formula & symmetry & system & method & remark & n-type Schottky barrier height on GaN(101̄0) (r2SCAN with HSE06 band edges) [eV] & p-type Schottky barrier height on GaN(101̄0) (r2SCAN with HSE06 band edges) [eV] \\
\hline
Er₂MgGa₂ & No. 127 & partner: GaN(10-10), face: (2 1 1) & r2SCAN with HSE06's edges & 4f levels left out & 0.89 & 2.31 \\